| compound | space group | system | theory | result |
|---|---|---|---|---|
| YNi2B2C (yttrium nickel borocarbide) | I4/mmm, tetragonal | (001)-plane biaxial strain: +2% | DFT (PBE) | strain normal to the (001) plane -2.256 % |
| Bi3Sb3SeS2Te6 | - | sheet, +1.6% biaxial strain in its plane | HSE06@PBE | computed band gap 1.23 eV |